Ni2AgIn2 [P3m1, No. 156], (11-20)-oriented surface, 4.3 Å thick; DFT (LDA) (remark: doubtful: it includes the strain energy of another functional's geometry); surface energy γ 1.3 J/m2
TaRu5Si4 [P4/mmm], (110) surface, 4.1 Å film; DFT-HSE06 (remark: doubtful: it includes the strain energy of another functional's geometry); surface energy γ 2.3 J/m2
CaLaNi4Ge2 [P-6m2], (11-20) surface, 4.1 Å film; DFT-r2SCAN; surface energy γ 1.4 J/m2
ScNbB3 [Cmcm, No. 63], (0 0 1)-oriented surface, 7.8 Å thick; r2SCAN+D3(BJ) (remark: doubtful: it includes the strain energy of another functional's geometry); surface energy γ 3.7 J/m2
Rh2CoAl [P3m1, No. 156], (11-20)-oriented surface, 6.7 Å thick; MACE-MPA-0 (machine-learned potential); surface energy γ 1.8 J/m2
Be2Zn3SSe4 [Cm], (010) surface, 3.8 Å film; PET-MAD-S 1.6+D3(BJ) (machine-learned potential); surface energy γ 0.5 J/m2
ordered Hf0.2Zr0.4Ti0.4N [I4mm, No. 107], (1 1 0)-oriented surface, 6.6 Å thick; N12 (remark: doubtful: it includes the strain energy of another functional's geometry); surface energy γ 1.4 J/m2
RuPt2Au [R-3m, No. 166], (11-20)-oriented surface, 4.1 Å thick; SOGGA (remark: doubtful: it includes the strain energy of another functional's geometry); surface energy γ 2.4 J/m2
La2Al2Ge [Cmcm, No. 63], (1 0 0)-oriented surface, 6.1 Å thick; DFT-HSE06 (remark: doubtful: it includes the strain energy of another functional's geometry); surface energy γ 1.1 J/m2
USbS [P4/nmm, No. 129], (1 0 0)-oriented surface, 4.0 Å thick; PBEsol+SOC; surface energy γ 0.8 J/m2
Pt3Sb2 [Ibam, No. 72], (1 1 0)-oriented surface, 22.3 Å thick; DFT-PBEsol; surface energy γ 1.5 J/m2
Ba2RuO2Se2 [C2/m, No. 12], (0 1 0)-oriented surface, 4.0 Å thick; HSE12s (remark: doubtful: it includes the strain energy of another functional's geometry); surface energy γ 0.6 J/m2